First-principles data

Crystal & Theory & Remark & 0 K thermochemical threshold energy [eV] \\
\hline
gas-phase dissociative ionization e⁻ + SnMe3(CH2Ph) → SnMe3 + CH2Ph⁺ + 2 e⁻ & B2GP-PLYP-D3(BJ)//ωB97X-D3(BJ) & not checked against measurements & 9.69 \\